Simulation summary

compound, symmetry, case, theory, remark, result, expt.
NdAl2BO6, No. 155, -, MACE-MPA-0 (machine-learned potential), not the ground state; without LO-TO splitting, maximum zone-center phonon frequency (no LO-TO splitting) 877 cm^-1, -
GeSi2N4, P21/m, -0.8% biaxial strain in the (001) plane, PBE, -, ΔE vs. the undeformed cell 2.114 meV per atom; direction-averaged in-plane stress σ_ip (positive for tension) -3.285 GPa, -
wurtzite AlP, P63mc, +2% biaxial strain in the (0001) plane, PBE, -, mean atomic volume 21.8 A^3/atom, -
pyrite-type RuS2, No. 205, -, GW (G0W0 from PBEsol), -, theoretical VBM–CBM gap 0.55 eV, band gap 1.38 eV
Mg4HfSnSi2N8, No. 1, -, PBEsol, -, mean atomic volume 12.2 A^3/atom, -
rock-salt ZrN, -, -, PET-OMAD-S (machine-learned potential), without LO-TO splitting, maximum zone-center phonon frequency (no LO-TO splitting) 504 cm^-1, -
GeHfO3, No. 221, -, SevenNet-0 (machine-learned potential), -, mean atomic volume 13.7 A^3/atom, -
InGaAl2N4, No. 156, "(0001) biaxial strain, ε = +1%", PBE, -, mean atomic volume 12.4 A^3/atom, -
PtZnAl4, I422, +1.6% uniaxial strain along [001], PBEsol, -, D(E) averaged from about 0.2 eV below to about 0.2 eV above E_F 0.352 states/eV per atom, -
Ge3Si5, No. 6, uniaxial strain ∥ [100]: -0.8%, GFN1-xTB (tight binding), -, mean atomic volume 22.7 A^3/atom, -
SnGe5Si10, No. 1, uniaxial strain ∥ [010]: -1.2%, PBEsol, doubtful: the gap is so narrow that the bands may be inverted, hole effective mass (harmonic mean over directions) 0.169 m₀, -
TlGaSeTe, No. 99, -, r2SCAN, doubtful: it includes the strain energy of another functional's geometry, E_f -0.08 eV/atom, -